{"compound": "BN", "space_group": "#42", "method": "SevenNet-l3i5 (machine-learned potential)", "remark": "doubtful: it includes the strain energy of another functional's geometry", "energy relative to the P63/mmc structure [meV/atom]": 4.83}
{"compound": "rhombohedral graphite (C)", "space_group": "#166", "system": "initial symmetry C2/m", "method": "AIREBO (force field)", "remark": "doubtful: it includes the strain energy of another functional's geometry", "energy relative to the P63/mmc structure [meV/atom]": -0.03}
{"compound": "β-CuSe", "method": "PET-MAD-S 1.6 (machine-learned potential)", "remark": "doubtful: it includes the strain energy of another functional's geometry", "energy relative to the P63/mmc structure [meV/atom]": -1.83}
{"compound": "ScN", "space_group": "#187", "method": "PBE", "energy relative to the P63/mmc structure [meV/atom]": 413.9}
{"compound": "HfN", "space_group": "P-6m2", "method": "WC", "remark": "doubtful: it includes the strain energy of another functional's geometry", "energy relative to the P63/mmc structure [meV/atom]": 365.8}
{"compound": "cubic SrTiO3", "method": "SCAN", "remark": "doubtful: it includes the strain energy of another functional's geometry", "energy relative to the P63/mmc structure [meV/atom]": -47.34}